Calculations on intermetallic BaCaCd4 (space group P6/mmm) with linear response in PBEsol yield a λep of 0.59.
Calculations on the (11-2) surface of cesium protactinium fluoride (Cs2PaF7) (space group C2/c) with DFT-r2SCAN yield a surface energy per unit area of 0.19 J/m^2.
Calculations on rubidium thallium vanadium oxide (Rb2Tl2V2O7) (space group P-3m1) with r2SCAN+U yield a theoretical Eg (direct) of 2.75 eV and a theoretical Eg (with SOC) of 2.55 eV.
With Ziman's formula (on r2SCAN's electron-phonon coupling, with PBEsol's spin-orbit correction), we obtain for intermetallic Mg2Au (space group I4/mcm) a d ln ρe-ph/dT at T = 300 K (r2SCAN, SOC-corrected where applicable) of 0.357 % per K.
With strained cells' stresses (r2SCAN), we obtain for Mg2ZnTe3 (space group Cc) a longitudinal modulus used as AMSET input of 63 GPa.
Calculations on chalcopyrite CuGaTe2 (space group I-42d) (temperature: 300) with DFT-HSE06 yield a c-axis lattice thermal conductivity at 300 K from the Boltzmann transport equation with HSE06 of 10.32 W m-1 K-1. Experiment gives CuGaTe2 (I-42d) a thermal conductivity of 0.064 W/(cm K) (chalcopyrite).
With r2SCAN+rVV10, we obtain for cesium platinum sulfide (Cs2PtS2) (space group Immm) a mass per unit volume of 6.14 g/cm3, a signed distance to the hull of all other phases (positive above) of -88 meV/atom and a cohesive energy of 3.89 eV per atom.
With r2SCAN, with independent particles, we obtain for intermetallic MnPd7 (space group Fm-3m) a thin-film extinction coefficient (k) at λ = 193 nm of 1.64 and a film n at 193 nm of 0.88.
With DFT-HSE06, we obtain for iridium antimonide (IrSb2) (space group P21/c) (temperature: 300) a HSE06 BTE lattice thermal conductivity κL in the best-conducting direction at 300 K of 23.71 W m-1 K-1, an isotopically pure mean κL at 300 K (HSE06, BTE) of 22.21 W m-1 K-1, a 4-phonon scattering normalised by total scattering for heat-transporting modes at 300 K (phonon Boltzmann equation, HSE06 hybrid DFT) of 3.2 %, a Λ50 at 300 K (phonon BTE, HSE06) of 116.8 nm, a lattice thermal conductivity κa at 300 K (Boltzmann transport, HSE06 hybrid functional) of 21.27 W m-1 K-1 and a κ_lat along the b axis at 300 K from the phonon Boltzmann equation in HSE06 of 22.89 W m-1 K-1.
Calculations on intermetallic ScCu3 (space group Pmmn) with r2SCAN, from the Fermi surface yield a ⟨ħω_p⟩ of 4.83 eV.
With DFT-PBEsol, we obtain for BaCuBi (space group P63/mmc) a theoretical band gap of 0.00 eV.
With DFT-r2SCAN, we obtain for stannite-type Cu2FeGeSe4 a net magnetic moment μ of 0.00 μB/atom.
Calculations on BeSiP2 (space group I-42d) with ensemble Monte Carlo (on r2SCAN's valleys corrected by HSE06) yield an electron drift velocity at 100 kV/cm of 1.40 10⁷ cm/s.
Calculations on cubic boron arsenide with DD-RSH-CAM with spin-orbit coupling yield a theoretical band gap of 1.73 eV. In experiments on BAs (F-43m), the band gap is 1.8 eV (approximate value).
With DFT-r2SCAN, we obtain for the (121) surface of intermetallic Sr3Ag4Ga4 (space group Immm) a surface energy per unit area of 0.68 J/m^2.
With DFT-r2SCAN, we obtain for the (112) surface of intermetallic Ag3ZnIn (space group P-1) a surface energy per unit area of 0.79 J/m^2.
With DFT-r2SCAN, we obtain for the (001) surface of cesium praseodymium tantalum oxide (CsPrTa2O7) (space group P4/mmm) (remark: 4f levels left out) a valence band maximum below the vacuum level of 4.21 eV.
Calculations on Sc3Al5O12 (space group Ia-3d) with Boltzmann equation in r2SCAN yield a r2SCAN Boltzmann-transport lattice thermal conductivity anisotropy (highest/lowest direction) at 300 K of 1.00 and an average phonon linewidth-to-frequency ratio at 300 K from the Boltzmann transport equation with r2SCAN of 2.58 %.
With r2SCAN+U, we obtain for nickel oxide (Ni7O8) (space group Fm-3m) a net magnetic moment μ of 0.00 μB/atom.
Calculations on CaPb3 (space group Pm-3m) with DFT-r2SCAN yield a net magnetic moment μ of 0.00 μB/atom.
With r2SCAN+rVV10, we obtain for cesium yttrium zinc telluride (CsYZnTe3) (space group Cmcm) an εs of 11.2.
Calculations on CaSiO3 (calcium metasilicate) (space group Pbca) with DFT-r2SCAN (remark: with a line 89% as strong at 1048 cm⁻¹) yield a wavenumber of the most intense infrared band in the 770–1250 cm⁻¹ region of 962 cm⁻¹.
Calculations on lithium copper indium telluride (LiCuIn2Te4) (space group I-4) with DFT-r2SCAN yield a bulk modulus B0 of 36 GPa.
Calculations on indium selenide (In3Se4) (space group R-3m) with DFT-PBEsol yield a cell volume per atom of 24.9 Å3/atom.